Computed values

- 4H-SiC, As interstitial defect: r2SCAN (remark: the spin is unsure; a lower state may be missing) number of unpaired electrons per defect of charge +3 0.0
- bixbyite In2O3, C substitutional on O: r2SCAN number of unpaired electrons per defect of charge +4 0.0, number of unpaired electrons per defect of charge +3 1
- ZnInGaO4 in R3m, Be on In's site: r2SCAN number of unpaired electrons per defect of charge +3 0.0, number of unpaired electrons per defect of charge +2 1, number of unpaired electrons per defect of charge +1 0.0, number of unpaired electrons per defect of charge 0 1, number of unpaired electrons per defect of charge -1 0.0, Be local moment for q = +2 (PAW sphere) -0.01 μ_B
- wurtzite ZnO, N interstitial defect: r2SCAN (remark: the spin is unsure; a lower state may be missing) number of unpaired electrons per defect of charge +1 2, number of unpaired electrons per defect of charge 0 1, N local moment for q = +1 (PAW sphere) 0.81 μ_B, N local moment for q = 0 (PAW sphere) 0.50 μ_B
- tetragonal perovskite BaTiO3, Sn substitutional on Ba: r2SCAN (remark: the perfect host is probably unstable at 0 K) number of unpaired electrons per defect of charge +2 0.0, number of unpaired electrons per defect of charge +1 1, number of unpaired electrons per defect of charge 0 0.0, Sn local moment for q = +1 (PAW sphere) 0.40 μ_B
- hexagonal La2O3 in P-3m1, Se substitutional on O, at the 1a Wyckoff position with 6 La + 6 O neighbours, average distance 2.94 Å: r2SCAN number of unpaired electrons per defect of charge 0 0.0, number of unpaired electrons per defect of charge -1 1, Se local moment for q = -1 (PAW sphere) 0.00 μ_B
- zinc-blende Ge0.5Si0.5, Mn interstitial defect: r2SCAN (remark: a lower state may be missing) number of unpaired electrons per defect of charge +2 5, number of unpaired electrons per defect of charge +1 4, number of unpaired electrons per defect of charge 0 3, Mn local moment for q = +2 (PAW sphere) 3.92 μ_B, Mn local moment for q = +1 (PAW sphere) 3.41 μ_B, Mn local moment for q = 0 (PAW sphere) 2.95 μ_B
- tetragonal HfSiO4 in I4_1/amd, P substitutional on O: r2SCAN number of unpaired electrons per defect of charge +5 0.0, number of unpaired electrons per defect of charge +3 0.0, number of unpaired electrons per defect of charge +1 0.0, number of unpaired electrons per defect of charge 0 1, number of unpaired electrons per defect of charge -1 0.0, P local moment for q = 0 (PAW sphere) 0.38 μ_B
- MgO in Fm-3m, interstitial Pt: r2SCAN (remark: the spin is unsure; a lower state may be missing) number of unpaired electrons per defect of charge +2 0.0, number of unpaired electrons per defect of charge +1 1, number of unpaired electrons per defect of charge 0 0.0, Pt local moment for q = +1 (PAW sphere) 0.54 μ_B
- cubic BAs in F-43m, interstitial Co: r2SCAN (remark: a lower state may be missing) number of unpaired electrons per defect of charge +1 2, number of unpaired electrons per defect of charge 0 1, number of unpaired electrons per defect of charge -1 0.0, Co local moment for q = +1 (PAW sphere) 1.59 μ_B, Co local moment for q = 0 (PAW sphere) 0.92 μ_B
- BN in F-43m, interstitial Ti: r2SCAN (remark: the spin is unsure; a lower state may be missing) number of unpaired electrons per defect of charge +4 0.0, number of unpaired electrons per defect of charge +2 0.0, number of unpaired electrons per defect of charge 0 0.0, number of unpaired electrons per defect of charge -1 1, Ti local moment for q = -1 (PAW sphere) 0.57 μ_B
- zinc-blende ZnSe in F-43m, Cu on Zn's site: r2SCAN number of unpaired electrons per defect of charge 0 1, number of unpaired electrons per defect of charge -1 0.0
- HfZrO4 in Cmmm, interstitial B: r2SCAN (remark: the spin is unsure; a lower state may be missing) number of unpaired electrons per defect of charge +3 0.0, number of unpaired electrons per defect of charge -3 0.0, number of unpaired electrons per defect of charge -4 1, number of unpaired electrons per defect of charge -5 0.0, B local moment for q = -4 (PAW sphere) -0.03 μ_B
- InSb-I, Mo interstitial defect: r2SCAN+rVV10 (remark: the spin is unsure; a lower state may be missing) number of unpaired electrons per defect of charge +2 4, number of unpaired electrons per defect of charge +1 5, Mo local moment for q = +2 (PAW sphere) 3.08 μ_B, Mo local moment for q = +1 (PAW sphere) 3.41 μ_B
- α-Ga2O3 in R-3c, Y substitutional on Ga: r2SCAN number of unpaired electrons per defect of charge +1 1, number of unpaired electrons per defect of charge 0 0.0
- ZrO2 in P42/nmc, W on Zr's site: r2SCAN (remark: the spin is unsure) number of unpaired electrons per defect of charge +2 0.0, number of unpaired electrons per defect of charge +1 1, number of unpaired electrons per defect of charge 0 2, number of unpaired electrons per defect of charge -4 0.0, W local moment for q = +1 (PAW sphere) 0.84 μ_B, W local moment for q = 0 (PAW sphere) 1.70 μ_B